clean (111) surface of copper, surface Cu atom (bonded to 9 Cu, and to O of the adsorbate; 0.1 Å above the adsorbate-free surface's top heavy atom; one of 2 alike) beside intact adsorbed Si(nPr)(OMe)3, surface coverage 0.67 nm⁻²
functional: r²SCAN+rVV10
shortest bond length Cu-Cu: 2.53 Å
longest bond length Cu-Cu: 2.56 Å
bond length Cu-O (to the adsorbate): 2.24 Å